First-principles data

1. HfZrNbN3 (hafnium zirconium niobium nitride) [P-3m1, No. 164], 0% unlike-species pairs, P-3m1 ordering: PET-OMat-S (machine-learned potential) energy relative to the ordered P3m1 structure 17.65 meV atom⁻¹
2. ScAlN2 [Pmn21], Pm order with 50% unlike pairs: SevenNet-l3i5 (machine-learned potential) energy relative to the ordered P3m1 structure -59.39 meV atom⁻¹
3. TaWMoP3 (tantalum tungsten molybdenum phosphide) [P-6m2, No. 187], 0% unlike-species pairs, P-6m2 ordering: GGA-PBE (remark: doubtful: it includes the strain energy of another functional's geometry) energy relative to the ordered P3m1 structure -10.95 meV atom⁻¹
4. W2S3Se [P-6m2, No. 187], 20% unlike-species pairs, P-6m2 ordering: GFN1-xTB (tight binding) (remark: doubtful: it relaxed to a cell whose proportions differ from the given one's by over 8%) energy relative to the ordered P3m1 structure 2.246 meV atom⁻¹
5. Hf2SSe3 [P-3m1, No. 164], 25% unlike-species pairs, P-3m1 ordering: GGA-PBEsol (remark: doubtful: it includes the strain energy of another functional's geometry) energy relative to the ordered P3m1 structure 0.051 meV atom⁻¹
6. Hf5S6Se4 [P-3m1, No. 164], 40% unlike-species pairs, P-3m1 ordering: optB88-vdW (remark: doubtful: it includes the strain energy of another functional's geometry) energy relative to the ordered P3m1 structure -2.160 meV atom⁻¹
7. AlBP2 [Pmn21, No. 31]: GGA-PBE (remark: doubtful: it includes the strain energy of another functional's geometry) energy relative to the ordered P3m1 structure -71.66 meV atom⁻¹
8. Zn2SeTe [Pmn21, No. 31], 50% unlike-species pairs, Pm ordering: PBE+U (remark: doubtful: it includes the strain energy of another functional's geometry) energy relative to the ordered P3m1 structure -5.896 meV atom⁻¹
9. HfWVC3 [P-3m1], P-3m1 order with 33% unlike pairs: r2SCAN+SOC (remark: doubtful: it includes the strain energy of another functional's geometry) energy relative to the ordered P3m1 structure 5.628 meV atom⁻¹
10. MgZnO2 (magnesium zinc oxide) [Pmc21, No. 26]: PBE0 (remark: doubtful: it includes the strain energy of another functional's geometry) energy relative to the ordered P3m1 structure -2.232 meV atom⁻¹
11. Cd2Zn2Se2TeS [P3, No. 143]: PBE+D3(BJ) (remark: doubtful: it includes the strain energy of another functional's geometry) energy relative to the ordered P3m1 structure -21.66 meV atom⁻¹
12. NaAgCl2 [P-3m1]: PBE0 (remark: doubtful: it includes the strain energy of another functional's geometry) energy relative to the ordered P3m1 structure -0.791 meV atom⁻¹
13. ZrTiVN3 [P-3m1], P-3m1 order with 33% unlike pairs: optB88-vdW (remark: doubtful: it includes the strain energy of another functional's geometry) energy relative to the ordered P3m1 structure 0.816 meV atom⁻¹
14. AlGaAs2 (aluminum gallium arsenide) [Cc, No. 9]: LDA (remark: doubtful: it includes the strain energy of another functional's geometry) energy relative to the ordered P3m1 structure 0.330 meV atom⁻¹
15. MoSSe [P-6m2], P-6m2 order with 30% unlike pairs: PW91 (remark: doubtful: it includes the strain energy of another functional's geometry) energy relative to the ordered P3m1 structure 1.553 meV atom⁻¹
16. GaInN2 (gallium indium nitride) [Pmc21, No. 26], 67% unlike-species pairs, Pm ordering: PET-MAD-S 1.6 (machine-learned potential) energy relative to the ordered P3m1 structure -49.89 meV atom⁻¹
17. In4Se3S [P-3m1, No. 164], 0% unlike-species pairs, P-3m1 ordering: PET-OMAD-S+D3(BJ) (machine-learned potential) energy relative to the ordered P3m1 structure -0.211 meV atom⁻¹
18. TiTaNbC3 (titanium tantalum niobium carbide) [P-3m1, No. 164], 0% unlike-species pairs, P-3m1 ordering: WC (remark: doubtful: it includes the strain energy of another functional's geometry) energy relative to the ordered P3m1 structure 10.53 meV atom⁻¹
19. YScInN3 (yttrium scandium indium nitride) [P-3m1, No. 164], 0% unlike-species pairs, P-3m1 ordering: optB88-vdW (remark: doubtful: it includes the strain energy of another functional's geometry) energy relative to the ordered P3m1 structure -6.853 meV atom⁻¹
20. HfTiVN3 [P-3m1], P-3m1 order with 33% unlike pairs: PW91 (remark: doubtful: it includes the strain energy of another functional's geometry) energy relative to the ordered P3m1 structure -1.608 meV atom⁻¹
21. HfMoN2 (hafnium molybdenum nitride) [P-3m1, No. 164], 8% unlike-species pairs, P-3m1 ordering: WC (remark: doubtful: it includes the strain energy of another functional's geometry) energy relative to the ordered P3m1 structure 11.62 meV atom⁻¹
22. GaScN2 [P-3m1]: optB86b-vdW (remark: doubtful: it includes the strain energy of another functional's geometry) energy relative to the ordered P3m1 structure -2.918 meV atom⁻¹
23. YInAlN3 (yttrium indium aluminum nitride) [P-3m1, No. 164], 0% unlike-species pairs, P-3m1 ordering: PET-OMAD-S (machine-learned potential) energy relative to the ordered P3m1 structure -2.304 meV atom⁻¹
24. HfTiTaN3 (hafnium titanium tantalum nitride) [P-3m1, No. 164], 0% unlike-species pairs, P-3m1 ordering: optB88-vdW (remark: doubtful: it includes the strain energy of another functional's geometry) energy relative to the ordered P3m1 structure 17.76 meV atom⁻¹
25. TaNbC2 (tantalum niobium carbide) [R-3m, No. 166]: WC (remark: doubtful: it includes the strain energy of another functional's geometry) energy relative to the ordered P3m1 structure -1.814 meV atom⁻¹
26. TaNbVN3 (tantalum niobium vanadium nitride) [P-6m2, No. 187], 0% unlike-species pairs, P-6m2 ordering: RPBE (remark: doubtful: it includes the strain energy of another functional's geometry) energy relative to the ordered P3m1 structure 0.256 meV atom⁻¹
27. Zr2SSe3 [P-3m1], P-3m1 order with 25% unlike pairs: rev-vdW-DF2 energy relative to the ordered P3m1 structure -0.001 meV atom⁻¹
28. Sn2SSe3 [P-3m1, No. 164], 25% unlike-species pairs, P-3m1 ordering: PBE+D3(BJ) energy relative to the ordered P3m1 structure 0.210 meV atom⁻¹
29. Mo2SSe3 [P-6m2, No. 187]: HSE (remark: doubtful: it includes the strain energy of another functional's geometry) energy relative to the ordered P3m1 structure 2.436 meV atom⁻¹
30. Zr2CN [P-3m1]: MACE-MPA-0 (machine-learned potential) energy relative to the ordered P3m1 structure 18.35 meV atom⁻¹
31. intermetallic RuCoNiAl6 [P-3m1, No. 164], 0% unlike-species pairs, P-3m1 ordering: PET-OMat-S (machine-learned potential) energy relative to the ordered P3m1 structure -0.008 meV atom⁻¹
32. MgCdZnO3 (magnesium cadmium zinc oxide) [P-3m1, No. 164], 0% unlike-species pairs, P-3m1 ordering: GGA-PBEsol energy relative to the ordered P3m1 structure 3.112 meV atom⁻¹